Q: What does r2SCAN give for monoclinic As5Nb3Ta2 in C2/m (at 3 GPa)?
A: The maximum distance from Ta to its first-shell neighbors is 2.959 Å and the (V − V0)/V0 is -2.384 %.

Task: estimate the PBE+U result for monoclinic AlGd2Ge6 in C2/m.
Answer: maximum local spin moment 6.920 μB

Q: What does r2SCAN give for Si6GeC5 in P31m (+3% uniaxial strain along [11-20], other dimensions held)?
A: The calculated direct gap Eg,dir is 1.915 eV.

Q: What does r2SCAN give for tetragonal Al3CuNi3Pt in P4mm?
A: The density of states N(E) averaged over approximately EF ± 0.2 eV is 0.417 states/eV per atom.

Task: estimate the PBE result for monoclinic GeN4Si2 in Pm (remark: without LO-TO splitting).
Answer: highest phonon wavenumber at q = 0 (without LO–TO splitting) 999 1/cm

Q: What does HSE06@PBE give for trigonal GaIn5P6 in P3m1 (+0.75% uniaxial strain along [0001])?
A: The calculated bandgap energy is 1.21 eV.

Q: What does PBEsol give for orthorhombic Au4In7Sb in Amm2?
A: The ΔEf is -0.22 eV per atom.

Task: estimate the HSE06@PBE result for a 2D sheet of tin selenide (SnSe) (+1% biaxial strain in its plane).
Answer: conduction band minimum below the vacuum level 3.27 eV

Task: estimate the PBE+D3(BJ) result for β-GaSe in P63/mmc (+1.6% biaxial strain in the (0001) plane).
Answer: lattice strain Δd/d0 of the (0001) planes -0.918 %

Task: estimate the GFN1-xTB (tight binding) result for rhombohedral GaInN2 in R3m (+1% uniaxial strain along [0001], other dimensions held).
Answer: energy difference ΔE with respect to the unstrained lattice 0.706 meV atom⁻¹ and uniaxial stress (tension positive) 1.512 GPa

Q: What does LDA give for trigonal C5Ge in P3m1?
A: The hole effective mass mh* harmonically averaged over directions is 0.473 m_e.

Task: estimate the r2SCAN+SOC result for orthorhombic HfO6Si2 in C222.
Answer: cell volume per atom 16.8 Å³ per atom